Simulation summary

formula & space group & method & result \\
\hline
Mg16RhAl12 & R3m & r²SCAN & n(Rh 4d) per atom summed over filled states 8.7; Rh 4d-band center vs. E_F (occupied states) -2.57 eV; n(Al 3p) per atom summed over filled states 3.0; Al 3p-band center vs. E_F (occupied states) -3.27 eV \\
Ba4MgSb3O12 & Im-3m & r²SCAN & n(Ba 5p) per atom summed over filled states 5.9; Ba 5p-band center vs. E_F (occupied states) -13.44 eV; n(Sb 5s) per atom summed over filled states 0.9; Sb 5s-band center vs. E_F (occupied states) -9.91 eV; n(Sb 5p) per atom summed over filled states 1.1; Sb 5p-band center vs. E_F (occupied states) -7.47 eV \\
Ca3Pd8Ga & #160 & r²SCAN & n(Pd 4d) per atom summed over filled states 9.4; Pd 4d-band center vs. E_F (occupied states) -2.73 eV; n(Ga 4s) per atom summed over filled states 1.6; Ga 4s-band center vs. E_F (occupied states) -5.53 eV; n(Ga 4p) per atom summed over filled states 1.9; Ga 4p-band center vs. E_F (occupied states) -3.12 eV \\
AuCu3-type YbIn3 & - & r²SCAN & n(Yb 5d) per atom summed over filled states 2.2; Yb 5d-band center vs. E_F (occupied states) -2.95 eV; n(Yb 4f) per atom summed over filled states 13.7; Yb 4f-band center vs. E_F (occupied states) -0.49 eV; n(In 5s) per atom summed over filled states 1.0; In 5s-band center vs. E_F (occupied states) -5.40 eV \\
BaSbO2I & #63 & r2SCAN+rVV10 & n(Ba 5p) per atom summed over filled states 5.9; centroid of the occupied Ba 5p PDOS (E_VBM = 0) -11.68 eV; n(Sb 5s) per atom summed over filled states 1.5; centroid of the occupied Sb 5s PDOS (E_VBM = 0) -6.51 eV; n(Sb 5p) per atom summed over filled states 1.6; centroid of the occupied Sb 5p PDOS (E_VBM = 0) -3.62 eV \\
Y2Rh3IrSi4 & #115 & r²SCAN & n(Si 3p) per atom summed over filled states 2.8; Si 3p-band center vs. E_F (occupied states) -3.95 eV \\
Sc6GeS3 & #11 & r²SCAN & n(Sc 3d) per atom summed over filled states 2.0; Sc 3d-band center vs. E_F (occupied states) -2.14 eV; n(Ge 4s) per atom summed over filled states 1.4; Ge 4s-band center vs. E_F (occupied states) -8.78 eV; n(Ge 4p) per atom summed over filled states 3.4; Ge 4p-band center vs. E_F (occupied states) -2.38 eV \\
Ca2Rh3CuSb4 & #115 & r²SCAN & n(Sb 5p) per atom summed over filled states 3.7; Sb 5p-band center vs. E_F (occupied states) -3.69 eV \\
VWB2 & #38 & r²SCAN & n(V 3d) per atom summed over filled states 3.9; V 3d-band center vs. E_F (occupied states) -2.91 eV; n(W 5d) per atom summed over filled states 4.9; W 5d-band center vs. E_F (occupied states) -4.09 eV; n(B 2p) per atom summed over filled states 2.6; B 2p-band center vs. E_F (occupied states) -5.50 eV \\
La2Pd4AgAl3 & #115 & r²SCAN & n(Ag 4d) per atom summed over filled states 9.8; Ag 4d-band center vs. E_F (occupied states) -5.04 eV; n(Al 3p) per atom summed over filled states 2.1; Al 3p-band center vs. E_F (occupied states) -2.64 eV \\
Ti8ZnSb2 & #12 & r²SCAN & n(Ti 3d) per atom summed over filled states 3.0; Ti 3d-band center vs. E_F (occupied states) -1.26 eV; n(Zn 3d) per atom summed over filled states 9.9; Zn 3d-band center vs. E_F (occupied states) -6.89 eV; n(Sb 5s) per atom summed over filled states 1.6; Sb 5s-band center vs. E_F (occupied states) -10.36 eV \\
ZrWMoO8 & #146 & r²SCAN & n(Zr 4d) per atom summed over filled states 1.6; centroid of the occupied Zr 4d PDOS (E_VBM = 0) -3.24 eV; n(W 5d) per atom summed over filled states 3.1; centroid of the occupied W 5d PDOS (E_VBM = 0) -3.77 eV; n(Mo 4d) per atom summed over filled states 3.3; centroid of the occupied Mo 4d PDOS (E_VBM = 0) -3.87 eV \\
C4H7InO5 & #63 & r2SCAN+rVV10 & n(C 2p) per atom summed over filled states 2.5; centroid of the occupied C 2p PDOS (E_VBM = 0) -4.22 eV; n(O 2p) per atom summed over filled states 4.7; centroid of the occupied O 2p PDOS (E_VBM = 0) -2.70 eV \\
AsP & #166 & r2SCAN+rVV10 & n(As 4s) per atom summed over filled states 1.8; As 4s-band center vs. E_F (occupied states) -11.47 eV; n(As 4p) per atom summed over filled states 3.2; As 4p-band center vs. E_F (occupied states) -4.61 eV; n(P 3p) per atom summed over filled states 3.3; P 3p-band center vs. E_F (occupied states) -5.51 eV \\
Hf2CuGa3 & R-3m & r²SCAN & n(Ga 4p) per atom summed over filled states 2.4; Ga 4p-band center vs. E_F (occupied states) -3.87 eV \\
PdAs2O6 & #162 & r²SCAN & n(Pd 4d) per atom summed over filled states 8.4; centroid of the occupied Pd 4d PDOS (E_VBM = 0) -1.75 eV; n(As 4s) per atom summed over filled states 0.7; centroid of the occupied As 4s PDOS (E_VBM = 0) -10.52 eV; n(As 4p) per atom summed over filled states 1.2; centroid of the occupied As 4p PDOS (E_VBM = 0) -6.42 eV \\
CuGe12Si16P3 & #1 & r²SCAN & n(Cu 3d) per atom summed over filled states 9.7; centroid of the occupied Cu 3d PDOS (E_VBM = 0) -3.16 eV; n(Ge 4s) per atom summed over filled states 1.3; centroid of the occupied Ge 4s PDOS (E_VBM = 0) -9.57 eV; n(Ge 4p) per atom summed over filled states 2.7; centroid of the occupied Ge 4p PDOS (E_VBM = 0) -4.06 eV \\
Ba2La2ZnW2O12 & #148 & r²SCAN & n(Zn 3d) per atom summed over filled states 9.9; centroid of the occupied Zn 3d PDOS (E_VBM = 0) -4.00 eV; n(W 5d) per atom summed over filled states 3.0; centroid of the occupied W 5d PDOS (E_VBM = 0) -4.16 eV; n(O 2p) per atom summed over filled states 5.0; centroid of the occupied O 2p PDOS (E_VBM = 0) -2.14 eV \\
Cs2Zn(SO4)2·6H2O & P21/c & r²SCAN & n(Cs 5p) per atom summed over filled states 6.0; centroid of the occupied Cs 5p PDOS (E_VBM = 0) -5.73 eV; n(Zn 3d) per atom summed over filled states 10; centroid of the occupied Zn 3d PDOS (E_VBM = 0) -3.44 eV; n(H 1s) per atom summed over filled states 0.4; centroid of the occupied H 1s PDOS (E_VBM = 0) -6.98 eV \\
La2CuGaS5 & #36 & r²SCAN & n(La 5d) per atom summed over filled states 1.8; n(La 4f) per atom summed over filled states 0.2; centroid of the occupied La 4f PDOS (E_VBM = 0) -1.87 eV; n(Cu 3d) per atom summed over filled states 9.7; centroid of the occupied Cu 3d PDOS (E_VBM = 0) -1.77 eV; n(Ga 4s) per atom summed over filled states 1.0 \\
Bi2Sn5S8 & #164 & r2SCAN+rVV10 & n(S 3p) per atom summed over filled states 4.6; S 3p-band center vs. E_F (occupied states) -3.74 eV \\
Sr4SnSe5 & #79 & r2SCAN+rVV10 & n(Sn 5s) per atom summed over filled states 1.9; centroid of the occupied Sn 5s PDOS (E_VBM = 0) -5.33 eV; n(Sn 5p) per atom summed over filled states 1.7; n(Se 4p) per atom summed over filled states 5.2; centroid of the occupied Se 4p PDOS (E_VBM = 0) -1.97 eV \\
Hf6CuP2 & P-62m & r²SCAN & n(Hf 5d) per atom summed over filled states 3.1; Hf 5d-band center vs. E_F (occupied states) -2.00 eV; n(Cu 3d) per atom summed over filled states 9.5; Cu 3d-band center vs. E_F (occupied states) -4.09 eV; n(P 3p) per atom summed over filled states 3.7; P 3p-band center vs. E_F (occupied states) -4.17 eV \\
CsLiPbF6 & #149 & r²SCAN & n(Cs 5p) per atom summed over filled states 6.0; centroid of the occupied Cs 5p PDOS (E_VBM = 0) -3.64 eV; n(Pb 6s) per atom summed over filled states 0.8; centroid of the occupied Pb 6s PDOS (E_VBM = 0) -5.52 eV; n(Pb 6p) per atom summed over filled states 0.7; centroid of the occupied Pb 6p PDOS (E_VBM = 0) -2.27 eV \\